{"formula": "MoSiC2", "sg": "P3m1", "xc": "RPBE", "electronic density of states near the Fermi level (within about 0.4 eV) [states/eV per atom]": 0.430}
{"formula": "ordered SnS₁.₂₅Te₀.₅Se₀.₂₅", "sg": "Cm, #8", "case": "iodine atom occupying a tellurium lattice site, I doping level: 25%", "xc": "DFT (PBE)", "electronic density of states near the Fermi level (within about 0.4 eV) [states/eV per atom]": 0.192}